DFT results

| Compound | System | Functional | Remark | Barrier to permeation (highest point of the easiest path through the glass, relative to the free gas) [eV] | Barrier to diffusion (highest point of the easiest path through the glass, relative to the lowest site) [eV] |
|---|---|---|---|---|---|
| densified amorphous SiO2 | one triplet O2 molecule, at one cell's bottleneck, in a ring of 8 Si and 8 O atoms, centred 1.65 Å from the nearest atom of the undisturbed glass, closest contact O to O 2.43 Å | r²SCAN on r²SCAN+rVV10 geometries | not checked against measurements; the glass is a bond-switching model; the search can miss sites where the gas takes an electron or reacts | 1.54 | 1.53 |